Simulation summary

[DFT-r2SCAN] zincite (zinc(II) oxide): crystal density = 5.70 g/cm3, energy relative to competing phases = -968 meV atom⁻¹, E_coh = 3.77 eV per atom [experimental value: density = 5.675 g/cm³ (zincite, 298 K, theoretical, from X-ray diffraction), cohesive energy = 3.76 eV per atom (wurtzite)]
[DFT-r2SCAN] LuTi2Ge in Cmcm: formation energy per atom = -0.58 eV per atom
[DFT-r2SCAN] Pt2Sc2O7 in Fd-3m: average volume per atom = 10.9 Å³ per atom
[DFT-r2SCAN] Ge2InTh2 in P4/mbm: average volume per atom = 24.9 Å³ per atom
[DFT-r2SCAN] BaCdF6Zn in Cmc21: average volume per atom = 14.3 Å³ per atom
[DFT-r2SCAN] P2Pd2Tb in I4/mmm: formation energy per atom = -1.03 eV per atom
[r²SCAN+rVV10] PdTe3 in R-3m: average volume per atom = 25.9 Å³ per atom
[DFT-r2SCAN] BaLaPt2Si2 in P21: average volume per atom = 23.5 Å³ per atom
[DFT-PBE] L12 InPt3(111) slab in Pm-3m: surface energy σ = 1.23 J m⁻²
[r²SCAN+rVV10] Zr2ReNi in Fm-3m: average volume per atom = 17.1 Å³ per atom
[DFT-HSE06] K2CoIrS4 in P2/m: computed minimum vertical gap between the valence and conduction bands = 1.77 eV
[DFT-PBE] B33 HfPt(111) slab: work function = 4.11 eV
[r²SCAN+rVV10] InLu3Te5(001) slab in P21/m: VBM depth below vacuum = 4.32 eV
[DFT-PBEsol] zb-SiC layer (thickness d = 20 µm, doping N = 7 × 10¹⁵ cm⁻³): ΔE_f relative to the binaries = 0.0 meV atom⁻¹
[DFT-r2SCAN] C3Sn3Ti5 in R3m: formation energy per atom = -0.72 eV per atom
[DFT-r2SCAN] InPoTh in P4/nmm: magnetization M = 0.00 μB per atom